First-principles data

Within r²SCAN-D4//ωB97X-D3(BJ), the gas-phase insertion Ti(CH3)2Cp2 + SiF2 → Ti(SiF2CH3)(CH3)Cp2 (remark: the same calculation in ωB97M-V missed its lab check on activation energies) is found to have an enthalpic barrier at 298 K from infinitely separated reactants along the singlet reaction path of -9.6 kJ/mol. Within r²SCAN + T-matrix and Boltzmann transport, substitutional Cr in cubic diamond (C) (q = +1, S = 1/2, n_def = 1 × 10²⁰ cm⁻³, no scattering by free electrons or holes) (remark: this method missed its lab check on dopants that give free carriers; leaves out scattering by the defect's spin or reorientation; rough, as its electronic state depends on the k-points; sensitive to a small gap between the defect's levels) is found to have an average phonon-defect relaxation rate 1/τ at 4 THz, force-constant change only of 1.6 ns⁻¹, an average phonon-defect relaxation rate 1/τ at 6 THz, force-constant change only of 11 ns⁻¹, an average phonon-defect relaxation rate 1/τ at 8 THz, force-constant change only of 95 ns⁻¹, an average phonon-defect relaxation rate 1/τ at 12 THz, force-constant change only of 290 ns⁻¹, an average phonon-defect relaxation rate 1/τ at 16 THz, force-constant change only of 190 ns⁻¹ and an average phonon-defect relaxation rate 1/τ at 24 THz, force-constant change only of 120 ns⁻¹.